With r2SCAN, we obtain for a Zn atom (with a share of the trapped electrons; neighbours O at 1.97, 2.17 and 2.19 Å; nearest metal Zn at 2.43 Å; 3.58 Å from the defect) at interstitial H (charge -1; as a hydroxyl; nearest metals Zn at 2.6 Å, In at 2.8 Å, Ga at 2.9 Å, Ga at 2.9 Å and In at 3.1 Å) in amorphous InGaZnO4 of low density (5.53 g/cm³) (remark: a learned potential made the glass; it may ionize in a larger cell; metals trap two of the electrons, and in HSE06 such forms are almost never as stable as charge +1) an additional s electron count in the atom's sphere compared with its defect-free value of 0.11.